Task: estimate the optB86b-vdW result for PdSe$_2$I$_6$ (P$\bar{1}$).
Answer: inter-chain binding energy per unit length 238 meV/Å and ΔE (isolated chain − lowest-energy solid) 290 meV/Å